{"formula": "GaAg₂Ca₈", "sg": "C2/m", "xc": "r2SCAN", "C11 [GPa]": 40.5, "C12 [GPa]": 16.5, "C13 [GPa]": 17.8, "C22 [GPa]": 44.9, "C23 [GPa]": 19.6, "C33 [GPa]": 43.5}
{"formula": "ScFeSr₂AsO₃", "sg": "P4/nmm", "xc": "r2SCAN", "calculated minimum direct energy gap [eV]": 0.67}
{"formula": "CaPd(CO3)2", "sg": "R-3", "xc": "r2SCAN", "ratio of bulk modulus to shear modulus": 2.68, "longitudinal wave velocity [km/s]": 6.18, "transverse sound velocity [km/s]": 3.08, "Debye-averaged speed of sound [km/s]": 3.46, "θ_D [K]": 457, "theoretical minimum κ_L [W/(m·K)]": 1.4}
{"formula": "RuLaSr₂O₆", "sg": "C2/m", "xc": "r2SCAN", "electron DOS effective mass [m_e]": 2.3, "effective density of states in the conduction band at 300 K [cm⁻³]": 8.6e+19, "separation between the lowest conduction band and the next one of the same spin [eV]": 0.29, "hole effective mass m_h* [m_e]": 4.5, "hole density-of-states effective mass [m_e]": 7.7, "effective density of states for holes at T = 300 K [cm⁻³]": 5.4e+20}